DFT results

According to GGA-PBE, Sb substituting for Te in a sheet of Hf3S5Te (1 in 4) has a calculated maximum gap around the Fermi energy of 0.520 eV and a calculated electronic gap between occupied and empty levels of 0.000 eV. According to HSE06@PBE, the (110) zincblende Si0.5Ge0.5 surface (slab thickness 4.0 Å, H-passivated) has a calculated bandgap of 2.8 eV. Experiment gives Si0.5Ge0.5 (alloy, amorphous) an optical gap of 1.45 eV (film, hydrogenated a-Si,Ge:H, about 50 at.% Ge, glow discharge, Tauc plot). According to SevenNet-l3i5 (machine-learned potential), Ga4AlAsP3Sb (Cm) has a polycrystalline longitudinal sound velocity of 5.072 km/s, a transverse wave speed cT in a polycrystalline solid of 2.825 km/s and a Debye characteristic temperature from elastic data of 329.7 K. According to SCAN, the (10-10) surface of wurtzite AlAs (P63mc) (17.4 Å film) has a calculated minimum vertical band gap of 2.007 eV. As measured, bulk AlAs (F-43m) has a smallest direct gap of 3.02 eV (298 K, at zone centre). At the GGA-PBEsol level, MgCdCuO3 (Cm) shows a mean nearest-neighbour (NN) distance of copper for a coordination number of 4 of 1.965 angstrom. At the SCAN level, substitutional Pd on the Co site in Cu3NiCo2 (P-3m1, No. 164) (25% Pd doping) shows a mean density of states in a window of roughly ±0.4 eV centred on EF of 0.611 states/eV per atom, a spin polarisation near the Fermi level of -51.35 %, a total spin moment ms of the cell of 7.083 Bohr magnetons and a maximum local spin moment of 1.991 Bohr magnetons. At the DFT-LDA level, 3C-GaP shows a compression modulus of 90 GPa. As measured, it has a bulk modulus of 89.8 GPa (adiabatic, ultrasonic). At the HSE06+D3(BJ) level, LaMg2Te3F (P-6m2, No. 187) (+1.6% biaxial strain in the (0001) plane, indexed on the ordered cell) shows a calculated maximum gap around the Fermi energy of 2.182 eV and a calculated electronic gap between occupied and empty levels of 2.182 eV.